Computed values

Q: What does optPBE-vdW give for the (11-20) face of Fe-Co-Ni compound FeCo3Ni3 [R3m, rhombohedral] (6.1-Å-thick slab) (remark: doubtful: it includes the strain energy of another functional's geometry)?
A: The surface energy is 2.39 J/m².

Q: What does AM05 give for the Ni-Cu-Al compound Ni2Cu2Al3 [R3m, rhombohedral] (remark: doubtful: it includes the strain energy of another functional's geometry)?
A: The formation energy is -0.09 eV per atom.

Q: What does HSE12s give for a film with its surfaces parallel to the (110) planes of Nb-Pd compound NbPd2 (around 9 angstroms thick, outermost niobium swapped out for hafnium)?
A: The density of states within about 0.2 eV of the Fermi level is 0.440 states/eV per atom.

Task: estimate the r2SCAN+rVV10 result for Ni substituting for Se in β-GaSe [P63/mmc] (1 in 16).
Answer: lattice constant a 3.734 Å, lattice constant c 15.78 Å, mean distance from the doped site to its 3 nearest neighbours 2.366 Å and change in volume per atom -3.556 %

Task: estimate the r²SCAN result for the (11-20) face of molybdenum chromium ruthenium nitride Mo2CrRuN4 [P3m1, trigonal] (4.2-Å-thick slab).
Answer: mean distance to the nearest neighbour 1.926 Å, distance between the film's outermost nuclei 2.964 Å and shortest distance between two atoms 1.805 Å

Task: estimate the SevenNet-0 (machine-learned potential) result for the (10-10) face of manganese rhodium antimonide Mn2Rh3Sb [P-3m1, trigonal] (11.3-Å-thick slab).
Answer: surface energy 1.60 J/m²

Q: What does r²SCAN give for a neutral Ag vacancy in SrAg6F8 [R-3] (30-atom cell, from the pure elements) (remark: doubtful: it includes the strain energy of another functional's geometry)?
A: The formation energy is 1.03 eV.

Q: What does GGA-PBEsol give for Ba substituting for La in LaScB2O6 [R-3] (1 in 4) (remark: doubtful: it includes the strain energy of another functional's geometry)?
A: The substitution energy is 3.64 eV.

Q: What does r²SCAN give for a P atom occupying an O lattice site (PO) (next to 2 Cu) in strontium copper oxide Sr2CuO3 [Immm, orthorhombic] (1/15 substitution)?
A: The lattice constant a is 3.622 Å, the lattice constant b is 4.020 Å, the lattice constant c is 12.64 Å, the mean distance from the doped site to its 2 nearest neighbours is 2.196 Å and the change in volume per atom is 5.967 %.

Q: What does SevenNet-l3i5 (machine-learned potential) give for CsRbHCl [R3m]?
A: The formation energy is -1.07 eV per atom.

Task: estimate the GGA-PBEsol result for the (11-20) surface of ZrCrAlC [P-6m2] (7.7 Å film).
Answer: work function 3.27 eV

Task: estimate the r2SCAN+D3(BJ)-ATM result for the (010) face of rubidium lithium cadmium sulfide RbLiCdS2 [C2/m, monoclinic] (8.4-Å-thick slab).
Answer: calculated smallest direct gap 2.302 eV